crystal	symmetry	case	functional	remark	result
SrSbS2F	P-1	substitutional La impurity at the Sr site, site 2i at 0.27 0.02 0.89, in the growth that favours it most	r²SCAN+rVV10 with HSE06 band edges	further charges may be stable	charge-state +1 formation energy (EF at the VB maximum) -1.85 eV
orthorhombic silver gallium sulfide	-	substitutional Eu impurity at the Ag site, in the growth that favours it most	r²SCAN with HSE06 band edges	further charges may be stable	charge-state +2 formation energy (EF at the VB maximum) 0.02 eV; charge-state +1 formation energy (EF at the VB maximum) -0.09 eV